Simulation summary

Calculations on Cs2NaInBr6 [Fm-3m] with PET-OMat-S (machine-learned potential) yield a formation energy per atom of -1.54 eV/atom.
Calculations on Hf2TaCN2 [I4/mmm] with GGA-PBEsol yield a resistivity ρ at 300 K of 15.1 μΩ cm.
Calculations on Li2GaRhO4 [P2/m] with N12 yield a directionally averaged hole effective mass (harmonic mean) of 2.080 m0.
With GGA-PBEsol, we obtain for TiRhAg2 [I4/mmm] (at 4.5 gigapascals) (remark: without LO-TO splitting) a highest Γ-point phonon frequency of 245 cm⁻¹.